According to r²SCAN, dilute-limit Tl incorporation in hR24-B3W in No. 166 has a heat of solution of Tl of 7.53 eV, a heat of solution of Tl at saturation of 7.53 eV and a change of volume by one atom of Tl of 10.1 Å³.